| formula | symmetry | case | method | remark | result |
|---|---|---|---|---|---|
| diamond cubic Si | Fd-3m | Se on Si's site, neutral, 1e20 defects/cm³ | PBEsol (partly with r²SCAN force constants) + T-matrix and Boltzmann transport | the same calculation in r2SCAN missed its lab check; rough, as its electronic state depends on the k-points; the force constants are rough; sensitive to a small gap between the defect's levels | ⟨τph-def⁻¹⟩ at 1 THz (IFC perturbation only) 0.40 ns⁻¹; ⟨τph-def⁻¹⟩ at 1.5 THz (IFC perturbation only) 2.4 ns⁻¹; ⟨τph-def⁻¹⟩ at 2 THz (IFC perturbation only) 11 ns⁻¹; ⟨τph-def⁻¹⟩ at 3 THz (IFC perturbation only) 160 ns⁻¹; ⟨τph-def⁻¹⟩ at 4 THz (IFC perturbation only) 91 ns⁻¹; ⟨τph-def⁻¹⟩ at 6 THz (IFC perturbation only) 80 ns⁻¹ |
| diffusion of the Mo vacancy along the coincidence interface of tetragonal MoSi2(110) with Ti(0001) | - | coincidence lattice with 4:9 surface cells, θ = 0.1°, ε(Ti) = 2.8%, 2.5% | DFT-r2SCAN | this method missed its lab check; an idealized interface; metastable, as the host can rebuild around the defect | energy change on moving the defect from bulk MoSi2 to the boundary (negative if energetically favourable) -2.59 eV |
| gallium zinc oxide (amorphous, 1 Ga per 1 Zn) | - | O atom (bonded to 1 Ga and 2 Zn at 1.80 to 1.96 Å), defect-free, melt-quenched sample 4 | DFT-r2SCAN | such values missed their lab check; a learned potential made the glass | ¹⁷O C_Q 5.46 MHz; η (EFG) 0.08 |
| Ni2Al3 | P-3m1 | K in solid solution, rich limits from the elemental reference phases or the onset of spontaneous vacancy formation, neglecting secondary compound phases | PBEsol on r²SCAN geometries | the same calculation in r2SCAN missed its lab check; this route is in doubt | Ni-rich equilibrium activation enthalpy of diffusion via V_Ni, with its most stable site as the zero of energy 4.92 eV; Ni-rich equilibrium activation enthalpy of diffusion via V_Al, with its most stable site as the zero of energy 2.07 eV; Al-rich equilibrium activation enthalpy of diffusion via V_Ni, with its most stable site as the zero of energy 1.05 eV; Al-rich equilibrium activation enthalpy of diffusion via V_Al, with its most stable site as the zero of energy 3.38 eV |
| polar orthorhombic HfO2 doped with 3.12% Ca (cation-site basis) with both compensating (1.56%) and uncompensated (3.12%) vacancies on the O sites | - | fully relaxed, single Hf31CaO61 SQS | DFT-r2SCAN | not checked against measurements | a lattice parameter 5.250 Å; b-axis lattice constant 5.028 Å; c 5.064 Å |
| a-In–Ga–Zn–O with cation ratio In:Ga:Zn = 3:1:2 | - | O atom (bonded to 3 In and 1 Zn; 3.37 Å from the defect) at an O vacancy holding one H (charge -1; as H on metal; the missing O was bonded to 1 In and 2 Zn; nearest metals Zn at 1.8 Å, In at 1.9 Å, Zn at 1.9 Å, In at 3.1 Å and Ga at 3.5 Å) | DFT-r2SCAN | not checked against measurements; a learned potential made the glass; it may ionize in a larger cell; metals trap two of the electrons, and in HSE06 such forms are almost never as stable as charge +1; without the cell's charged background, about 0.2 eV higher per unit of positive charge; with the core hole its sign may differ | O 1s BE shift (initial state only) vs. mean O BE of the defect-free film -0.30 eV; initial-state O 1s core-level shift (CLS) from the same atom's binding energy in the pristine structure -0.14 eV |
| InAs | F-43m | stretched equally in all directions within (111), thickness unconstrained | DFT-PBEsol | - | true stress averaged over the two in-plane directions at ε_biax = 24% 9.68 GPa; true stress averaged over the two in-plane directions at ε_biax = 26% 9.51 GPa |
| single adatom of In on a one-layer-thick MoSe2 sheet | - | no reaction with the surface | DFT-PBEsol | the same calculation in r2SCAN+rVV10 missed its lab check | Eb = E_slab + E_atom − E_slab+atom 1.21 eV |